Computed values

Formula; Space group; Method; Result
AsBi2Na3Sr3Zn3; Imm2; HSE06; calculated bandgap energy 0.38 eV
Ga2NTi6; P-3m1; r2SCAN; E_f -0.78 eV/atom
LaS2Y; R3m; PBEsol; electrical resistivity at 300 K 23.1 μΩ·cm
Ca2Se3Sn; Immm; B3LYP; calculated bandgap energy 2.25 eV